Calculated properties

r2SCAN meta-GGA run on Cu2O (space group Pn-3m), Mg on Cu's site next to a vacancy of O, charge -1 (remark: such values missed their lab check, which had only other elements) finished: initial-state Cu 2p ΔBE referenced to the defect-free host (1 atom, distance to defect center 3.3 Å, algebraic minimum over 2 nonequivalent sites at that distance) = -1.02 eV, initial-state Cu 2p core-level binding energy shift relative to the pristine crystal for an atom 3.3 Å from the defect center (higher value of 2 inequivalent site types at that distance) = -0.49 eV, initial-state ΔBE(Cu 2p) vs. defect-free crystal (single atom at r = 3.4 Å from defect center) = -0.33 eV, initial-state ΔBE(Cu 2p) vs. defect-free crystal (single atom at r = 3.6 Å from defect center) = -0.54 eV, initial-state ΔBE(Cu 2p) vs. defect-free crystal (single atom at r = 5.1 Å from defect center) = -0.52 eV